Simulation summary

Calculations on the reaction CH3CH2CH* → CH3CH2C* + H* on Ni/Si-terminated NiSi(010) (axes b < a < c) with harmonic transition-state theory on RPBE//rev-vdW-DF2 yield a log10 of the forward rate constant in s⁻¹ (200 °C) of 4.7, a log10 of the forward rate constant in s⁻¹ (300 °C) of 6.2, a log10 of the forward rate constant in s⁻¹ (400 °C) of 7.2 and a log10 of the backward rate constant in s⁻¹ (300 °C, per site at unit coverages) of 7.7.